Ta2C [P-3m1], interstitial O diffusion
functional: r²SCAN
remark: not checked against measurements
classical (001) in-plane migration barrier (no ZPE): 1.83 eV
(001) in-plane migration barrier with zero-point correction: 1.79 eV

Ti [P63/mmc], interstitial He diffusion
functional: r2SCAN+rVV10 on rescaled r2SCAN geometries
remark: not checked against measurements
classical (001) in-plane migration barrier (no ZPE): 0.36 eV
migration energy E_m within the (001) plane including r2SCAN ZPE: 0.30 eV

TaB2 [P6/mmm], interstitial F diffusion
functional: r²SCAN
remark: not checked against measurements; the real crystal is probably full of vacancies, unlike this ideal one
classical (001) in-plane migration barrier (no ZPE): 0.35 eV
(001) in-plane migration barrier with zero-point correction: 0.34 eV